Calculated properties

Formula; Functional; Bader net charge Q_ads [e]; Adsorbate-induced work function change, one adsorbate per 0.93 nm² [eV]; Maximum harmonic vibrational wavenumber of the adsorbate [cm^-1]
CH3C(C)C(C)CH3 adsorbed on Ru(10-11); rev-vdW-DF2; -1.04; -0.89; 3029